First-principles data

Task: estimate the PBEsol+D3(BJ) result for Ca₃STe₂(101̄0) (#194) (3.7 Å slab).
Answer: ionisation energy 3.59 eV

Q: What does DFT-PBEsol give for PdNi₃(101̄0) (#166) (4.4 Å slab)?
A: The net magnetic moment μ is 0.63 μB per atom.

Task: estimate the DFT-r2SCAN result for a Cd atom occupying a Sb lattice site in LaSn₂Sb (#123) (substituted fraction x = 1/8).
Answer: substitution energy 0.24 eV

Task: estimate the DFT-r2SCAN result for Y₅Hf₃As₈ (#166).
Answer: mean density of states in a window of roughly ±0.4 eV centred on EF 0.298 states/eV per atom

Task: estimate the DFT-r2SCAN result for HfNb₅Mn₄Ru₂ (#44) (intermediate pair configuration).
Answer: mean density of states in a window of roughly ±0.4 eV centred on EF 0.430 states/eV per atom and pair interaction energy (negative = attractive) -0.231 eV

Q: What does DFT (LDA) give for a two-dimensional (2D) nanosheet of ScSiSe₃ (#148) (4-layer stack)?
A: The CBM depth below vacuum is 5.14 eV.

Q: What does DFT-HSE06 give for MgCu₂SiSe₃Te(010) (#8) (16.3 Å slab)?
A: The E_surf is 0.45 J/m2.

Q: What does DFT-r2SCAN give for the (100) surface of In5As4Sb (Imm2) (6.6 Å film)?
A: The average nearest-neighbor distance is 2.655 Å, the z_max − z_min of the slab's atomic positions is 5.171 Å and the min. internuclear distance is 2.618 Å.